Computed values

We ran r²SCAN on hexagonal Ni4Cu7Ga [P63] (remark: the magnetic order is undecided) and found that its total magnetic moment per atom is 0.09 μ_B/atom.
We ran HSE06 on orthorhombic BaSb2Te4 [Pnma] and found that its calculated band-gap energy is 0.81 eV.
We ran r2SCAN+rVV10 on the (010) surface of Cs2LiAlAs2 [Ibam] and found that its IE (semilocal DFT) is 1.57 eV and its E_vac − E_CBM (semilocal DFT) is -0.17 eV.
We ran r²SCAN on the (201) tetragonal Ni5Ir2Zn surface [P4/mmm] and found that its work function is 5.02 eV.
We ran the study of a defect in DD-RSH-CAM (with r2SCAN's lattice and size correction) on As on Se's site in Zn2Al2Se5 [P21] and found that its donor ionisation energy E_C − E_D calculated with DD-RSH-CAM is 2.74 eV, its acceptor charge transition level (CTL) of the defect above E_V in DD-RSH-CAM is 0.98 eV and its DD-RSH-CAM depth of the defect's deepest level from the nearer band edge is 0.98 eV.
When the (11-20) trigonal Cs2PtZn surface [P-3m1] is calculated with r2SCAN+rVV10, the γ_surf is 0.33 J m-2.
When Ti3C2Sb [P63/mmc] is calculated with r²SCAN, the bulk modulus B is 169 GPa.
We ran r²SCAN on tetragonal KBa4Hf5N10 [P4/n] and found that its modulus of rigidity (G) is 40 GPa and its Young's modulus is 106 GPa.